Computed values

Formula	Symmetry	Functional	Result
intermetallic Ca₂AuBi	P4/mmm	r2SCAN+rVV10	Fermi-level DOS including spin-orbit effects 0.32 per eV per atom
Sr2CePaN4	P2/m	r2SCAN	Fermi-level DOS including spin-orbit effects 0.40 per eV per atom
Cs₅Sb₂Br₁₂	C2/m	r2SCAN+rVV10	Fermi-level DOS including spin-orbit effects 0.35 per eV per atom
intermetallic TaIr₂Zn	I4/mmm	r2SCAN	Fermi-level DOS including spin-orbit effects 0.27 per eV per atom; cohesive energy with SOC 6.07 eV per atom
intermetallic SrPtCu₂	R3m	r2SCAN	Fermi-level DOS including spin-orbit effects 0.38 per eV per atom
Gd₅Sn₃O (gadolinium tin oxide)	P6₃/mcm	r2SCAN	Fermi-level DOS including spin-orbit effects 0.32 per eV per atom
Ba₂Rh₂SnSi (barium rhodium tin silicide)	P4mm	r2SCAN+rVV10	Fermi-level DOS including spin-orbit effects 0.39 per eV per atom
intermetallic Sr₂Au₃Zn₄Sn	P4̄m2	r2SCAN	Fermi-level DOS including spin-orbit effects 0.43 per eV per atom
intermetallic BaRhPdSn₂	P4/nmm	r2SCAN	Fermi-level DOS including spin-orbit effects 0.45 per eV per atom
Sr₂AuGe₂Si	Fmmm	r2SCAN	Fermi-level DOS including spin-orbit effects 0.14 per eV per atom
Sr₂Au₃SnGe₄ (strontium gold tin germanide)	P4̄m2	r2SCAN	Fermi-level DOS including spin-orbit effects 0.29 per eV per atom
intermetallic TaCuAu₂	P4/mmm	r2SCAN	Fermi-level DOS including spin-orbit effects 0.48 per eV per atom
intermetallic Hf₃RhZn₂	P4/mmm	r2SCAN	Fermi-level DOS including spin-orbit effects 0.39 per eV per atom; cohesive energy with SOC 4.83 eV per atom
intermetallic CuAgSn	Immm	r2SCAN	Fermi-level DOS including spin-orbit effects 0.36 per eV per atom
intermetallic Sr₂PdPt	P2₁/m	r2SCAN	Fermi-level DOS including spin-orbit effects 0.17 per eV per atom
intermetallic HfCu₂Zn₅	Immm	r2SCAN	Fermi-level DOS including spin-orbit effects 0.27 per eV per atom; cohesive energy with SOC 2.78 eV per atom
Ni₂TeS	I4̄2d	r2SCAN	Fermi-level DOS including spin-orbit effects 0.85 per eV per atom
BaAu₆Sb₄ (barium gold antimonide)	P6̄	r2SCAN	Fermi-level DOS including spin-orbit effects 0.36 per eV per atom
BiCrO₄ (bismuth chromium oxide)	Fddd	r2SCAN+U	Fermi-level DOS including spin-orbit effects 0.13 per eV per atom
RaAuAmSe3	Cmcm	r2SCAN+rVV10	Fermi-level DOS including spin-orbit effects 0.65 per eV per atom
Sr₂SnN (strontium tin nitride)	Cmcm	r2SCAN+rVV10	Fermi-level DOS including spin-orbit effects 0.24 per eV per atom
Y₅Ni₂Te (yttrium nickel telluride)	I4/mcm	r2SCAN	Fermi-level DOS including spin-orbit effects 0.77 per eV per atom
Rb₃NaIr₂O₉ (rubidium sodium iridium oxide)	P6₃/mmc	r2SCAN	Fermi-level DOS including spin-orbit effects 0.48 per eV per atom; cohesive energy with SOC 4.02 eV per atom
NiPdPtCu	P4mm	r2SCAN	Fermi-level DOS including spin-orbit effects 0.77 per eV per atom